Simulation summary

PBEsol run on rhombohedral AlGa7Sb8 [R3m] (remark: without LO-TO splitting) finished: highest phonon wavenumber at q = 0 (without LO–TO splitting) = 321 1/cm
PBEsol run on tetragonal ReMnNb10 [I4/mmm] finished: D(E) averaged from about 0.4 eV below to about 0.4 eV above EF = 0.945 states/eV per atom
OFR2 run on monoclinic WPbCa2O6 [C2/m] finished: volume = 14.1 Å^3/atom
PET-OMat-S (machine-learned potential) run on LiLu2RuO6 [P21/c] finished: volume = 11.0 Å^3/atom
HSE06+BSE run on trigonal LuY2LaO6 [P3m1] (remark: doubtful) finished: lowest direct exciton binding energy = 0.630 eV, index of refraction at 589 nm (excitons included) = 2.077
LDA run on monoclinic Sn2CdPbS4 [C2/m] (remark: doubtful: the gap is so narrow that the bands may be inverted) finished: hole conductivity effective mass (directional harmonic mean) = 0.199 m_e
HSE06+D3(BJ) run on Ca2CdI5Br [Cm] finished: ΔHf = -1.80 eV per atom
r²SCAN+rVV10 run on trigonal AlInSb2 [P3m1], -2.25% biaxial strain in the (0001) plane finished: energy difference ΔE with respect to the unstrained lattice = 11.90 meV/atom, mean in-plane stress σ∥ (positive = tensile) = -2.713 GPa
LDA run on monoclinic Te2AsPSe [C2/m] finished: isotropic shear modulus μ (Hill approximation) = 26.95 GPa, E_VRH = 66.82 GPa, Γ-point frequency of the computational cell's topmost phonon branch = 292.7 1/cm, Poisson's ratio (Voigt–Reuss–Hill average) = 0.240
r²SCAN run on tetragonal AgCd2Fe [P4/mmm] finished: elastic stiffness coefficient c12 = 38.68 GPa, elastic stiffness coefficient c13 = 79.40 GPa, elastic stiffness coefficient c33 = 110.0 GPa, elastic stiffness coefficient c44 = 14.96 GPa, largest local spin magnetic moment μ_spin = 3.023 μB, Poisson's ratio (Voigt–Reuss–Hill average) = 0.407
Stillinger-Weber (force field) run on rhombohedral Zn3Cd4S6Se [R3m], -1% biaxial strain in the (0001) plane (remark: without LO-TO splitting) finished: highest phonon wavenumber at q = 0 (without LO–TO splitting) = 451 1/cm
HSE06 run on HgZn3Te2S2 [Cm] finished: calculated band gap Eg = 1.13 eV
r²SCAN+SOC run on tetragonal Zn2WTi3 [P4/mmm], on the lattice of Ti3WAl2 finished: calculated band gap Eg = 0.00 eV
HSE06 run on tetragonal ZnPtCoTa [I-4m2] (remark: without LO-TO splitting) finished: highest phonon wavenumber at q = 0 (without LO–TO splitting) = 222 1/cm
WC run on trigonal BaSrZn2SiAl [P3m1] (remark: doubtful: the average over energy may be far from the value at the Fermi level itself, and can even change the other way) finished: D(E) averaged from about 0.2 eV below to about 0.2 eV above EF = 0.586 states/eV per atom
Stillinger-Weber (force field) run on monoclinic Cd5S4Se [Cm] finished: lowest zone-center optical phonon frequency (negative if imaginary) = 88.26 1/cm